Calculated properties

1. single Ag adatom on a pseudomorphic Ag bilayer on the Mo(110) surface: r2SCAN+rVV10 (remark: not checked against measurements; a lower route may have been missed; the added element's arrangement is assumed) activation barrier for atomic exchange between the adatom and the surface layer 0.837 eV